Calculated properties

[MACE-MPA-0 (machine-learned potential)] cubic perovskite SnHfO3: Voigt–Reuss–Hill shear modulus = 71.31 GPa, E_Hill = 187.0 GPa, maximum phonon frequency at Γ (simulation cell) = 552.4 cm^-1, relative energy vs. the R3m polymorph = 111.4 meV atom⁻¹, Poisson's ratio (Hill) = 0.311, isotropic aggregate VP = 5.682 km/s
[PET-OMat-S (machine-learned potential)] NaSrP in P4/nmm, No. 129: Voigt–Reuss–Hill shear modulus = 11.45 GPa, E_Hill = 29.54 GPa, elastic stiffness c11 = 57.73 GPa, elastic stiffness c12 = 2.34 GPa, elastic stiffness c13 = 12.53 GPa, elastic stiffness c33 = 41.48 GPa
[MACE-MPA-0 (machine-learned potential)] CrW3Sb8 in P422, No. 89 (remark: not the ground state): Voigt–Reuss–Hill shear modulus = 50.57 GPa, E_Hill = 133.1 GPa, maximum phonon frequency at Γ (simulation cell) = 163.8 cm^-1, mixing enthalpy with respect to I4/mcm CrSb2 and I4/mcm WSb2 = -10.44 meV atom⁻¹, Poisson's ratio (Hill) = 0.316, isotropic aggregate VP = 4.263 km/s
[MEAM (force field)] Pt2Cu3 in R-3m: Voigt–Reuss–Hill shear modulus = 52.87 GPa, E_Hill = 145.0 GPa, elastic stiffness c11 = 314.2 GPa, elastic stiffness c12 = 170.2 GPa, elastic stiffness c13 = 137.5 GPa, elastic stiffness c33 = 214.4 GPa